Calculated properties

| Compound | Case | Method | Remark | Result |
|---|---|---|---|---|
| amorphous In-Ga-Zn oxide (In:Ga:Zn = 2:1:1) | O atom (bonded to 2 In and 1 Zn; 3.42 Å from the defect) at interstitial H (charge -1; as a hydroxyl; nearest metals Zn at 2.4 Å, Ga at 2.9 Å, In at 2.9 Å, In at 2.9 Å and In at 3.0 Å) | r²SCAN | not checked against measurements; a learned potential made the glass; it may ionize in a larger cell; metals trap two of the electrons, and in HSE06 such forms are almost never as stable as charge +1; without the cell's charged background, about 0.2 eV higher per unit of positive charge; with the core hole its sign may differ | initial-state oxygen 1s core-electron binding energy minus its mean value in the film without defects -0.86 eV; initial-state ΔBE(O 1s) vs. the same atom without the defect -0.68 eV |
| the aqueous equilibrium [ScF3(H2O)3] + F⁻ ⇌ [ScF4(H2O)2]⁻ + H2O | - | ωB97M-V/SMD//B3LYP-D4 with 12 explicit outer waters plus a DLPNO-CCSD(T) correction found without them | the same calculation in ωB97M-V/SMD missed its lab check; the method's mean absolute error on like measurements is 2.3 log units | lg K for complex formation at 25 °C 6.2 |
| α-cristobalite SiO2(101) surface with 4.9 single silanol groups per nm² | C atom (bonded to 3 H and Al; C-Al 1.96 Å) of intact adsorbed AlMe3, surface coverage 0.61 nm⁻² | r2SCAN on r2SCAN+rVV10 geometries | - | ground-state partial charge on C from Bader analysis -0.74 e; Bader charge on C in the core-hole state, including the charge of the hole -1.34 e; Bader electrons gained by the adsorbate upon core-hole creation (overestimates the charge transfer) 0.06 |
| reaction Co(CO)* → Co* + CO* on Co/Si-terminated CoSi(100) precovered with 13.7 Si per nm² | slab area 1.17 × 10⁻¹⁴ cm² per cell | harmonic transition-state theory on optB88-vdW//rev-vdW-DF2 | the same calculation in rev-vdW-DF2 missed its lab check on clean surfaces' barriers; the barrier may be too high, as the path starts above the reactants' lowest state; the saddle has no imaginary mode on a rigid slab | log10 kf(200 °C) in s⁻¹ -4.4; log10 kf(300 °C) in s⁻¹ -1.5; log10 kf(400 °C) in s⁻¹ 0.6 |
| hydroxylated monoclinic HfO2(-111) slab carrying 2.3 terminal OH groups, 2.3 bridging OH groups and 2.3 H2O molecules per square nanometer | band of the scissor of OH2 bonded to Hf (3 modes per cell), computational cell 1.3 nm² in area | GGA-PBEsol | such values missed their lab check in r2SCAN+rVV10 | intensity-weighted harmonic frequency ΣI_iω_i/ΣI_i 1604 1/cm |
| the reaction CHCHO* → HCO* + CH* on Pt(111) | - | rev-vdW-DF2 | - | dTS(C–C) of the breaking bond 1.81 Å; imaginary frequency of the transition state (magnitude, rigid slab) 534 1/cm; net QTAIM charge on the adsorbate in the transition state -0.33 e; E_ZPE(TS) − E_ZPE(IS) -0.10 eV |
| gaseous C6H5F⁺ | doublet, cation of: fluorobenzene | ωB97X-D3(BJ) | - | C–F bond length 1.293 Å; shortest carbon–carbon bond length 1.361 Å; bond length r_max(C–C) 1.424 Å; C–H bond length 1.084 Å |
| tetragonal (P42/nmc) Hf0.5Zr0.5O2 with Al on 6.25% of the cation sites and compensating vacancies on 1.56% of the O sites | clamped to the polar phase's (111) plane at -3% biaxial strain, in its own lowest orientation, one quasi-random Hf15Zr15Al2O63 cell | r2SCAN+rVV10 | this method missed its lab check; the tetragonal cell is distorted, and is tetragonal only on average | energy relative to the antipolar Pbca film -46.2 meV per formula unit |